First-principles data

## Rb2LiVF6 [Fm-3m]
r2SCAN+U results
net magnetic moment μ: 0.20 μB per atom

## Ba4FeGa2S6F4 [Pnma]
r²SCAN results
enthalpy of formation: -2.42 eV atom⁻¹

## LiUBr4 [C2/m]
r2SCAN+rVV10 results
CBM effective mass: 1.30 m₀

## Ag2V2O7 [C2/m]
r²SCAN results
V–O nearest-neighbor distance: 1.68 angstrom
Ag–O nearest-neighbor distance: 2.12 angstrom

## Pt9AuSn2 [P4/mmm]
r²SCAN results
avg. Bader vol. (Pt): 16.8 Å3
avg. Bader vol. (Au): 15.9 Å3
avg. Bader vol. (Sn): 13.3 Å3

## SrCu2GeS4 [C2]
r²SCAN results
incompressibility: 45 GPa

## TaFeSi2 [Immm]
r²SCAN results
mean atomic volume: 12.9 Å³ per atom

## HoRh2B2C [I4/mmm]
r²SCAN results
unscreened Drude plasma energy: 4.75 eV
minimum Drude plasma frequency over polarization directions: 4.41 eV
lowest plasmon excitation energy: 14.77 eV
opaque-surface solar absorptance α_sol: 45 %
fraction of daylight transmitted by a 10-nm-thick film: 25 %
width of the hyperbolic region: 0.00 eV